Compound & Symmetry & Theory & Result \\
\hline
C₄CdMg₃O₁₂ & R32, #155 & r2SCAN meta-GGA & m_e* (DOS) 1.0 m_e; effective density of states in the conduction band at 300 K 2.6e+19 cm^-3; energy difference between the first and second conduction bands 1.62 eV; effective mass of a hole (m*_h) 22 m_e; valence-band density-of-states effective mass 29 m_e; effective density of states at the valence band edge at 300 K 3.9e+21 cm^-3 \\
C₁₁H₁₁NO₃S & P1̄, #2 & r²SCAN+rVV10 & m_e* (DOS) 8.5 m_e; effective density of states in the conduction band at 300 K 6.2e+20 cm^-3; energy difference between the first and second conduction bands 0.03 eV; effective mass of a hole (m*_h) 8.6 m_e; valence-band density-of-states effective mass 11 m_e; effective density of states at the valence band edge at 300 K 9.2e+20 cm^-3 \\
KNaGa2Cl8 & R-3 & r²SCAN+rVV10 & m_e* (DOS) 0.56 m_e; effective density of states in the conduction band at 300 K 1e+19 cm^-3; energy difference between the first and second conduction bands 0.67 eV; effective mass of a hole (m*_h) 13 m_e; valence-band density-of-states effective mass 22 m_e; effective density of states at the valence band edge at 300 K 2.6e+21 cm^-3 \\
LaAgSnSe3 & Cmcm & r²SCAN+rVV10 & m_e* (DOS) 1.5 m_e; effective density of states in the conduction band at 300 K 4.6e+19 cm^-3; energy difference between the first and second conduction bands 0.25 eV; effective mass of a hole (m*_h) 0.81 m_e; valence-band density-of-states effective mass 1.9 m_e; effective density of states at the valence band edge at 300 K 6.7e+19 cm^-3 \\
Na2ZnB2O5 & C2/c & r2SCAN meta-GGA & m_e* (DOS) 0.52 m_e; effective density of states in the conduction band at 300 K 9.5e+18 cm^-3; energy difference between the first and second conduction bands 1.81 eV; effective mass of a hole (m*_h) 3.7 m_e; valence-band density-of-states effective mass 7.1 m_e; effective density of states at the valence band edge at 300 K 4.8e+20 cm^-3 \\
Na2Cu(CO3)(PO4) & P21/m & r2SCAN meta-GGA & m_e* (DOS) 9.5 m_e; effective density of states in the conduction band at 300 K 7.3e+20 cm^-3; CB1–CB2 separation within the CBM spin channel 0.02 eV; effective mass of a hole (m*_h) 11 m_e; valence-band density-of-states effective mass 15 m_e; effective density of states at the valence band edge at 300 K 1.5e+21 cm^-3 \\
Sr2WO5 & Cmcm & r2SCAN meta-GGA & m_e* (DOS) 3.2 m_e; effective density of states in the conduction band at 300 K 1.4e+20 cm^-3; energy difference between the first and second conduction bands 0.00 eV; effective mass of a hole (m*_h) 7.5 m_e; valence-band density-of-states effective mass 13 m_e; effective density of states at the valence band edge at 300 K 1.1e+21 cm^-3 \\
CoCrCsF₆ & C2/m, #12 & r²SCAN+U & m_e* (DOS) 4.6 m_e; effective density of states in the conduction band at 300 K 2.5e+20 cm^-3; CB1–CB2 separation within the CBM spin channel 0.66 eV; ΔE from CBM to opposite-spin CBM 1.24 eV; effective mass of a hole (m*_h) 32 m_e; valence-band density-of-states effective mass 11 m_e \\
Li3SmDy2Se6 & C2/m & r2SCAN meta-GGA & m_e* (DOS) 1.1 m_e; effective density of states in the conduction band at 300 K 3.1e+19 cm^-3; energy difference between the first and second conduction bands 0.55 eV; effective mass of a hole (m*_h) 0.76 m_e; valence-band density-of-states effective mass 2.0 m_e; effective density of states at the valence band edge at 300 K 7.3e+19 cm^-3 \\
sulvanite Cu₃NbS₄ & - & r2SCAN meta-GGA & m_e* (DOS) 2.7 m_e; effective density of states in the conduction band at 300 K 1.1e+20 cm^-3; energy difference between the first and second conduction bands 0.54 eV; effective mass of a hole (m*_h) 0.98 m_e; valence-band density-of-states effective mass 2.3 m_e; effective density of states at the valence band edge at 300 K 8.5e+19 cm^-3 \\
KTl5Cl6 & C2/m & r²SCAN+rVV10 & m_e* (DOS) 0.90 m_e; effective density of states in the conduction band at 300 K 2.1e+19 cm^-3; energy difference between the first and second conduction bands 0.82 eV; effective mass of a hole (m*_h) 0.80 m_e; valence-band density-of-states effective mass 1.6 m_e; effective density of states at the valence band edge at 300 K 5.1e+19 cm^-3 \\
Ag2ZnSiSe4 & I-4 & r2SCAN meta-GGA & m_e* (DOS) 0.14 m_e; effective density of states in the conduction band at 300 K 1.4e+18 cm^-3; energy difference between the first and second conduction bands 1.31 eV; effective mass of a hole (m*_h) 1.1 m_e; valence-band density-of-states effective mass 3.8 m_e; effective density of states at the valence band edge at 300 K 1.8e+20 cm^-3 \\
Ba3BN3 & P4/mmm & r2SCAN meta-GGA & m_e* (DOS) 0.53 m_e; effective density of states in the conduction band at 300 K 9.6e+18 cm^-3; energy difference between the first and second conduction bands 0.79 eV; effective mass of a hole (m*_h) 0.83 m_e; valence-band density-of-states effective mass 2.3 m_e; effective density of states at the valence band edge at 300 K 9e+19 cm^-3 \\
SrHf(BO3)2 & R-3 & r2SCAN meta-GGA & m_e* (DOS) 1.9 m_e; effective density of states in the conduction band at 300 K 6.6e+19 cm^-3; energy difference between the first and second conduction bands 0.39 eV; effective mass of a hole (m*_h) 2.2 m_e; valence-band density-of-states effective mass 4.6 m_e; effective density of states at the valence band edge at 300 K 2.5e+20 cm^-3 \\
Cl₆Li₂Ti & R3̄, #148 & r²SCAN+rVV10 & m_e* (DOS) 13 m_e; effective density of states in the conduction band at 300 K 1.2e+21 cm^-3; energy difference between the first and second conduction bands 0.01 eV; effective mass of a hole (m*_h) 1.6 m_e; valence-band density-of-states effective mass 3.5 m_e; effective density of states at the valence band edge at 300 K 1.6e+20 cm^-3 \\
Dy₃NdS₆ & P2₁/m, #11 & r2SCAN meta-GGA & m_e* (DOS) 0.84 m_e; effective density of states in the conduction band at 300 K 1.9e+19 cm^-3; energy difference between the first and second conduction bands 0.60 eV; effective mass of a hole (m*_h) 0.74 m_e; valence-band density-of-states effective mass 0.99 m_e; effective density of states at the valence band edge at 300 K 2.5e+19 cm^-3 \\
C₁₅H₁₂O₂S & P1̄, #2 & r²SCAN+rVV10 & m_e* (DOS) 6.0 m_e; effective density of states in the conduction band at 300 K 3.7e+20 cm^-3; energy difference between the first and second conduction bands 0.02 eV; effective mass of a hole (m*_h) 4.6 m_e; valence-band density-of-states effective mass 6.7 m_e; effective density of states at the valence band edge at 300 K 4.4e+20 cm^-3 \\
vacancy-ordered double perovskite Cl₆Cs₂Hf & - & r²SCAN+rVV10 & m_e* (DOS) 8.8 m_e; effective density of states in the conduction band at 300 K 6.6e+20 cm^-3; energy difference between the first and second conduction bands 0.00 eV; effective mass of a hole (m*_h) 2.4 m_e; valence-band density-of-states effective mass 8.8 m_e; effective density of states at the valence band edge at 300 K 6.6e+20 cm^-3 \\
AgCl₈Li₂U & P1̄, #2 & r²SCAN+U & m_e* (DOS) 9.1 m_e; effective density of states in the conduction band at 300 K 6.9e+20 cm^-3; CB1–CB2 separation within the CBM spin channel 0.01 eV; ΔE from CBM to opposite-spin CBM 0.51 eV; effective mass of a hole (m*_h) 6.1 m_e; valence-band density-of-states effective mass 6.5 m_e \\
Ge₃P₃Rb₂ & C2/m, #12 & r²SCAN+rVV10 & m_e* (DOS) 1.5 m_e; effective density of states in the conduction band at 300 K 4.8e+19 cm^-3; energy difference between the first and second conduction bands 0.26 eV; effective mass of a hole (m*_h) 1.6 m_e; valence-band density-of-states effective mass 2.8 m_e; effective density of states at the valence band edge at 300 K 1.2e+20 cm^-3 \\
H₄Li₃Rh & Cmcm, #63 & r2SCAN meta-GGA & m_e* (DOS) 0.72 m_e; effective density of states in the conduction band at 300 K 1.5e+19 cm^-3; energy difference between the first and second conduction bands 0.32 eV; effective mass of a hole (m*_h) 0.45 m_e; valence-band density-of-states effective mass 5.2 m_e; effective density of states at the valence band edge at 300 K 2.9e+20 cm^-3 \\
C₈H₂₄FeN₂Se₁₀Sn₄ & I4̄, #82 & r²SCAN+rVV10 & m_e* (DOS) 0.53 m_e; effective density of states in the conduction band at 300 K 9.7e+18 cm^-3; CB1–CB2 separation within the CBM spin channel 0.24 eV; ΔE from CBM to opposite-spin CBM 0.02 eV; effective mass of a hole (m*_h) 2.7 m_e; valence-band density-of-states effective mass 2.9 m_e \\
C7H11LaN10O6 & I212121 & r²SCAN+rVV10 & m_e* (DOS) 10 m_e; effective density of states in the conduction band at 300 K 8e+20 cm^-3; energy difference between the first and second conduction bands 0.02 eV; effective mass of a hole (m*_h) 8.6 m_e; valence-band density-of-states effective mass 6.4 m_e; effective density of states at the valence band edge at 300 K 4.1e+20 cm^-3 \\
Ac₂Cs₃NpSe₆ & C2/m, #12 & r²SCAN+rVV10 & m_e* (DOS) 1.3 m_e; effective density of states in the conduction band at 300 K 3.6e+19 cm^-3; CB1–CB2 separation within the CBM spin channel 0.19 eV; effective mass of a hole (m*_h) 9.8 m_e; valence-band density-of-states effective mass 6.7 m_e; effective density of states at the valence band edge at 300 K 4.4e+20 cm^-3 \\